Simulation summary

crystal	space group	case	functional	remark	result	lab value
Mg$_6$AgGa$_3$ intermetallic	P2$_1$/m	(31$\bar{1}$) facet	DFT-r2SCAN	-	work function 3.82 eV	-
sodium lanthanum cobalt oxide (NaLa$_2$CoO$_6$)	P2$_1$/c	-	DFT-r2SCAN	-	formation energy -2.49 eV per atom	-
yttrium aluminum oxide (YAlO$_3$)	P6$_3$cm	-	DFT-r2SCAN	-	density 4.67 g/cm³; energy above competing phases 99 meV/atom; cohesive energy 6.78 eV/atom	YAlO3 (perovskite, Pnma): density = 5.35 g/cm³ (from unit-cell volume)
tantalum niobium nitride (TaNbN$_3$)	Pmmn	-	DFT-r2SCAN	-	volume 10.2 Å³ per atom	-
barium indium oxide (Ba$_2$In$_2$O$_5$)	Pbam	-	DFT-r2SCAN	-	density 6.59 g/cm³; energy above competing phases 17 meV/atom; cohesive energy 4.87 eV/atom	-
(010)-oriented As$_8$Bi$_{23}$MoSeTe$_{23}$ surface	P1	-	r2SCAN+rVV10	-	surface energy 0.39 J/m²	-
PbMoSbO4	P42/m	-	r2SCAN+U+rVV10	-	volume 16.6 Å³ per atom	-
sodium thulium zirconium selenide (NaTmZrSe$_4$)	P2/c	-	DFT-HSE06	4f levels left out	theoretical band gap 1.75 eV	-
barium scandium sulfide (BaSc$_{12}$S$_{14}$)	P4/mmm	-	DFT-r2SCAN	-	density 3.55 g/cm³; energy above competing phases 36 meV/atom; cohesive energy 5.54 eV/atom; states at Fermi level 0.31 per eV per atom	-
MgSO4	R-3c	-	a fit to the RPA's screening (on r2SCAN's bands)	-	inverse range of the screening 1.42 Å⁻¹	-
scandium titanium nitride (ScTi$_2$N$_2$)	Immm	-	DFT-r2SCAN	-	formation energy -1.70 eV per atom	-
titanium tin boride (Ti$_3$Sn$_2$B$_4$)	P$\bar{3}$m1	-	DFT-r2SCAN	-	volume 12.7 Å³ per atom	-